rVV10 predicts that PbSnSeTe (space group Amm2) has an energy of formation of -0.40 eV per atom.